When LaNi3Sn2 (space group P6/mmm) is calculated with PET-OMat-S (machine-learned potential), the atomic volume is 18.7 Å³ per atom.